Simulation summary

crystal	symmetry	case	theory	result	experiment
polar orthorhombic ZrO2	-	point defect Ta_Zr	hybrid DFT (HSE06)	transition level above valence band (+1/0) 4.64 eV; transition level below conduction band (+1/0) 0.87 eV; transition level above valence band (0/-1) 4.97 eV; transition level below conduction band (0/-1) 0.53 eV	-
orthorhombic V-Au compound VAu2(001) slab	Immm, No. 71	Au-terminated, with V beneath	DFT (r2SCAN)	outer atoms move out from slab middle (Au) 0.05 Å	-
tetragonal barium magnesium bismuth fluoride (BaMgBiF)	P4/nmm, No. 129	point defect C_Bi	r2SCAN+rVV10 with HSE06 band edges	transition level above valence band (0/-1) 0.69 eV; transition level below conduction band (0/-1) 0.81 eV	-
monoclinic lead oxide (Pb2O3)	P21/c, No. 14	(100) surface plane, Pb-terminated, with O and O beneath, from the bulk band edges	DFT (r2SCAN)	electron affinity 4.20 eV	-
monoclinic barium calcium tin sulfide (Ba2CaSnS4)	P2/m, No. 10	(111) surface plane, Ba2CaSnS4-terminated, with Ba2CaSnS4 beneath	r2SCAN+rVV10	tensile surface stress averaged over directions 0.4 N/m	-
monoclinic rubidium indium sulfide (RbIn3S5)	P2/m, No. 10	(100) surface plane, terminated by half a layer of S, with S and InS beneath	r2SCAN+rVV10	surface energy 0.53 J/m²	-
monoclinic indium gallium zinc oxide (InGaZnO4)	P2/m, No. 10	point defect F_O, ordered arrangement of the alloy atoms	hybrid DFT (HSE06)	net spin moment (charge +1) 0 μB	-
rock-salt BaTe	Fm-3m	(110) surface, ending in half a plane of BaTe over BaTe, from the bulk band edges	r2SCAN+rVV10	ionization potential 4.59 eV	BaTe (cubic, Fm-3m): ionisation energy = 4.8 eV (298 K, photoelectric threshold)